Computed values

We ran DFT (r2SCAN) on the (1 0 0) HfGeS surface [P4/nmm] (5.4 Å film) (remark: doubtful: it includes the strain energy of another functional's geometry) and found that its γ_surf is 1.54 J m-2.
We ran HSE12 on the (0 0 1) tetragonal yttrium niobate surface (13.6 Å film) (remark: doubtful: it includes the strain energy of another functional's geometry) and found that its γ_surf is 0.88 J m-2.